## bare (110) face of tungsten, tricarbonyl(cycloheptatriene)molybdenum adsorbed on a full inhibitor layer of aniline (bound by aniline → C6H6N* + ½ H2; 2.7 per nm²), 1.48 nm² cell
r2SCAN+rVV10 results
remark: not checked against measurements
molecular adsorption energy (negative if bound): -0.77 eV